formula	case	method	remark	result
amorphous HfO2 film surface with an areal OH density of 6.7/nm²	reaction O-H* + HfCpCl3 → O-HfCl3* + CpH (HfCpCl3 = trichloro(cyclopentadienyl)hafnium) at a full inhibitor layer of acetylacetone (enol) (bound by Hacac + OH* → C5H7O2* + H2O; 3.3 per nm²), less one molecule per cell,, 1.19 nm² cell, gas at 10 Pa	transition-state theory on optB88-vdW//r2SCAN+rVV10	not checked against measurements; one patch of a glass that a learned potential made; with estimated vibrations	lg(k/s⁻¹) for the reaction starting from the adsorbed state, 250 °C -0.1
clean (111) surface of copper	reaction HfCp(NMe2)3 → Hf(C5H5)(NMe2)2* + NMe2* (HfCp(NMe2)3 = (cyclopentadienyl)tris(dimethylamido)hafnium) at a full inhibitor layer of butyltrihydroxysilane (bound by Si(nBu)(OH)3 → SiC4H11O3* + ½ H2; 5.4 per nm²), less one molecule per cell,, 1.48 nm² cell, gas at 10 Pa	transition-state theory on optB88-vdW//r2SCAN+rVV10	not checked against measurements; a surface atom is drawn up, over an unknown barrier; from a constrained structure, not a true saddle; the inhibitors move aside, over an unknown barrier; the reference layer relaxed to a lower form; with estimated vibrations	lg(k/s⁻¹) for the reaction starting from the adsorbed state, 250 °C -27.6
Si(100)-(2×1):NH2,H (one pair per dimer, NH2 confined to one side of the dimer row)	reaction Si-H* + Hf(MeCp)2Me(OMe) → Si-Hf(MeCp)2(OMe)* + CH4 (Hf(MeCp)2Me(OMe) = methoxo(methyl)bis(methylcyclopentadienyl)hafnium), 1.18 nm² cell, gas at 10 Pa	transition-state theory on optB88-vdW//r2SCAN+rVV10	r2SCAN+rVV10 missed its lab check on sticking probabilities; crowded by its periodic images; with estimated vibrations	lg(k/s⁻¹) for the reaction starting from the adsorbed state, 250 °C -3.1
clean (110) surface of tungsten	reaction Hf(NMe2)4 → C8H23HfN4* + H* (by C-H scission; Hf(NMe2)4 = tetrakis(dimethylamido)hafnium) at a full inhibitor layer of butyltrihydroxysilane (bound by Si(nBu)(OH)3 → SiC4H11O3* + ½ H2; 5.4 per nm²), less one molecule per cell,, 1.48 nm² cell, gas at 10 Pa	transition-state theory on rev-vdW-DF2//r2SCAN+rVV10	not checked against measurements; from a constrained structure, not a true saddle; the reference layer relaxed to a lower form; with estimated vibrations	lg(k/s⁻¹) for the reaction starting from the adsorbed state, 250 °C -41.3
amorphous SiO2 film surface with an areal OH density of 4.1/nm²	reaction O-H* + Ru(tmm)(CO)3 → O-Ru(CO)3(tmm·H)* (Ru(tmm)(CO)3 = tricarbonyl(trimethylenemethane)ruthenium) at a full inhibitor layer of phenylphosphonic acid (bound by PhPO3H2 + OH* → PC6H6O3* + H2O; 3.4 per nm²), less one molecule per cell,, 1.45 nm² cell, gas at 10 Pa	transition-state theory on optB88-vdW//r2SCAN+rVV10	not checked against measurements; one patch of a glass that a learned potential made; the slab has a lower form; with estimated vibrations	lg(k/s⁻¹) for the reaction starting from the adsorbed state, 250 °C -2.1
0.25 ML O(hcp)/Ru(0001) in the (2×2) phase	reaction [C6H6N]H* + Ru(EtCp)2 → [C6H6N]Ru(EtCp)* + EtCpH (Ru(EtCp)2 = bis(ethylcyclopentadienyl)ruthenium) at a full inhibitor layer of aniline (bound by aniline → C6H6N* + ½ H2; 4.0 per nm²), 1.76 nm² cell, gas at 10 Pa	transition-state theory on optB88-vdW//r2SCAN+rVV10	not checked against measurements; from a constrained structure, not a true saddle; with estimated vibrations	lg(k/s⁻¹) for the reaction starting from the adsorbed state, 250 °C -35.7
hydroxyl-covered wurtzite ZnO(0001) (bridging OH coverage 5.6 nm⁻²)	reaction Ru(EtCp)2 → Ru(EtCp)* + EtCp* (Ru(EtCp)2 = bis(ethylcyclopentadienyl)ruthenium) at a full inhibitor layer of butanethiol (bound by BuSH + OH* → C4H9S* + H2O; 5.5 per nm²), 1.44 nm² cell, gas at 10 Pa	transition-state theory on optB88-vdW//r2SCAN+rVV10	not checked against measurements; from a constrained structure, not a true saddle; the polar slab has an unscreened field; with estimated vibrations	lg(k/s⁻¹) for the reaction starting from the adsorbed state, 250 °C -84.9
OH-terminated a-WO3 (4.1 OH/nm²) as a model for tungsten native oxide	reaction O-[C6H11]* + MoO2Cl2 → O-MoOCl2(O[C6H11])* at a full inhibitor layer of 3-hexyne (bound by hexyne + H* → C6H11*; 2.7 per nm²), 1.46 nm² cell, gas at 10 Pa	transition-state theory on rev-vdW-DF2//r2SCAN+rVV10	not checked against measurements; a surface atom is drawn up, over an unknown barrier; from a constrained structure, not a true saddle; its electronic state is in doubt; one patch of a glass that a learned potential made; with estimated vibrations	lg(k/s⁻¹) for the reaction starting from the adsorbed state, 400 °C -8.6